First-principles data

Q: What does transition-state theory on HSE06-D3(BJ)//r2SCAN+rVV10 give for the reaction N-H* + WOCl4 → N-WCl4(OH)* on non-crystalline Si$_3$N$_4$ with 4.3 surface NH$_2$ and 4.3 surface NH per square nanometer (surface cell area 1.16 nm², p = 10 Pa) (remark: r2SCAN+rVV10 missed its lab check on sticking probabilities; includes a surface proton's move; its edge-sharing tetrahedra may be unusually reactive; one patch of a glass that a learned potential made; other bonds change too; the slab has a lower form)?
A: The base-10 logarithm of the unimolecular rate constant from the adsorbed state in s⁻¹ at 250 °C is 0.9.

Task: estimate the r2SCAN+rVV10 result for Sb(NMe2)3 adsorbed on bare Cu(111) (non-dissociative adsorption, θ = 1.14 nm⁻²).
Answer: Q$_{Bader}$(adsorbate), net -0.38 e and adsorption-induced work function change -1.09 eV

Q: What does PBEsol on HSE06 geometries give for an O dangling bond (backed by one Si) (charge -1; 3.4 Å into the amorphous SiO2 from the interface at the Si face (0001) of 4H-SiC; nearest its centre are O at 0.0 Å, Si at 1.5 Å and O at 2.7 Å) in a stack of SiO$_2$ on polar 4H-SiC surfaces (remark: atoms' shifts narrowly missed their lab check; one small model of the interface)?
A: The O 1s ΔBE due to the defect (initial state, single atom, r = 3.1 Å from the defect centre) is -0.74 eV, the Si 2p ΔBE due to the defect (initial state, single atom, r = 3.1 Å from the defect centre) is -0.59 eV, the O 1s ΔBE due to the defect (initial state, single atom, r = 3.3 Å from the defect centre) is -0.67 eV, the O 1s ΔBE due to the defect (initial state, single atom, r = 3.4 Å from the defect centre) is -0.53 eV, the Si 2p ΔBE due to the defect (initial state, single atom, r = 3.5 Å from the defect centre) is -0.90 eV and the O 1s ΔBE due to the defect (initial state, single atom, r = 3.6 Å from the defect centre) is -0.72 eV.

Task: estimate the HSE06-D3(BJ)//r2SCAN+rVV10 result for the reaction Ru(PhEt)(Et-chd) → Ru(PhEt)* + Et-chd (Ru(PhEt)(Et-chd) = (1-ethyl-1,4-cyclohexadiene)(ethylbenzene)ruthenium) on Cu$_2$O(100) surface bearing 5.6 bridging OH groups per nm², representing the native oxide of copper (1.43 nm² supercell) (remark: not checked against measurements).
Answer: ΔE$_r$ for non-interacting reactants going to non-interacting products 1.03 eV

Q: What does r2SCAN molecular dynamics give for a primary knock-on silicon atom in ordered Si$_{0.5}$Ge$_{0.5}$ [F$\bar{4}$3m] (22.6 eV transferred to an atom coordinated to 4 Ge, single event, 144 atoms per cell, 0 K, initial momentum along [1 1 0.17], 28° off the direction to a bonded atom, Si lying 3.9 Å downrange at a lateral offset of 0.5 Å)?
A: The recoil atom displacement after 37.47 fs is 3.02 Å, the recoil atom displacement after 55.13 fs is 4.06 Å, the recoil atom displacement after 82.22 fs is 5.35 Å, the recoil atom displacement after 123.35 fs is 4.87 Å, the recoil atom displacement after 187 fs is 5.04 Å and the recoil atom displacement after 277.47 fs is 4.92 Å.

Q: What does RPBE//r2SCAN+rVV10 give for the reaction S (adatom) + Si (top layer) → S (top layer) + Si (adatom) (an adatom's exchange into the top layer) on clean Si(001)-(2×1) (2.36 nm² surface cell) (remark: not checked against measurements; a bare dimer is flat rather than buckled in some state)?
A: The energy of the products relative to the reactants is 1.03 eV and the energy of reaction to the product, lowest-energy site found is 0.71 eV.

Q: What does PBEsol give for an isolated Mg adatom on H-passivated Si(111) with one H per top-layer Si atom (adsorbed without reacting with the surface) (remark: the same calculation in r2SCAN+rVV10 missed its lab check)?
A: The adsorption energy relative to the isolated gas-phase atom (positive = exothermic) is 0.12 eV.

Q: What does HSE06 give for a Ga vacancy in zinc-blende GaAs [F$\bar{4}$3m] (charge -2, spin 1/2, about C3v symmetry, nucleus: Ga with 4 As at 2.44 to 2.49 Å, 5.97 Å from the atom with the most spin, mean of 3 alike) (remark: sensitive to the k-mesh; the isotropic part lacks core polarization)?
A: The ⁶⁹Ga principal hyperfine coupling constant (smallest in magnitude) is 29.0 MHz, the middle principal value of A(⁶⁹Ga) by magnitude is 29.3 MHz and the ⁶⁹Ga principal hyperfine coupling constant (largest in magnitude) is 43.2 MHz.

Q: What does DD-RSH-CAM give for a Sn-on-As substitution in ZB InAs (remark: spin-orbit coupling matters here, and is left out; a charge may not be stable; this method missed its lab check)?
A: The acceptor ionization energy (0/-) is 0.44 eV and the trap depth E$_c$ − E$_t$ (0/-) is 0.10 eV.
Experimentally, InAs (F-43m) has a defect level above the valence band of 10 meV, or 0.01 eV (for Sn, acceptor, As site) and a defect level above the valence band of 0.01 eV (for Sn, acceptor).

Task: estimate the CCSD(T)//ωB97X-D3(BJ) result for gaseous FeOF (name: fluorooxoiron) (remark: not checked against measurements).
Answer: E(neutral) − E(anion) at the anion's equilibrium geometry 2.34 eV

Q: What does HSE06 give for Sn on Li's site in ferroelectric LiNbO3 [R3c] (with the pure elements as reservoirs) (remark: not checked against measurements)?
A: The defect formation enthalpy with the Fermi energy at midgap is 0.35 eV, the stable charge state q at midgap E$_F$ is 3 e, the defect formation energy at the valence band maximum (q = +3) is -7.50 eV and the defect formation energy at the valence band maximum (q = +1) is 0.85 eV.

Task: estimate the ωB97M-V//ωB97X-D3(BJ) result for the gas-phase dissociation Ti(OiPr)4 → Ti(OiPr)3 + OiPr (remark: not checked against measurements).
Answer: bond dissociation energy at 0 K 4.03 eV